Q: What does r2SCAN give for a Ga vacancy near the SiO2 interface on both polar faces of Al0.25Ga0.75N (5.8 Å into the Al0.25Ga0.75N from interface 1, the metal face, (0001), of Al0.25Ga0.75N against SiO2, at a site bonded to 4 N) (remark: one site in one model; the defect moves or rebonds away from this site; includes a wider rearrangement of the stack; not converged with the cell's size; an unsure charge correction; the same calculation in HSE06 missed its lab check)?
A: The energy of the +3/0 transition level relative to the valence-band edge of Al0.25Ga0.75N is 0.25 eV.